Calculations on a TlRbI2(10-10) slab (R-3m, No. 166) (5.8 Å thick layer) with HLE16 (remark: doubtful: a label or description may not fit the structure that was computed) yield an electron affinity of 2.92 eV.
Calculations on an Ir3W(111) slab (Pm-3m, No. 221) (8.9 Å thick layer) with HSEsol yield a computed band gap of 0.00 eV.
Calculations on Sb-site Pb in InHf6Sb (Pm-3, No. 200) (site fraction 1/4) with AM05 yield a density of states within about 0.4 eV of the Fermi level of 1.069 states/eV per atom.
Calculations on GaLa3O (C2/m, No. 12) with DFT (LDA) yield a density of states within about 0.2 eV of the Fermi level of 0.882 states/eV per atom.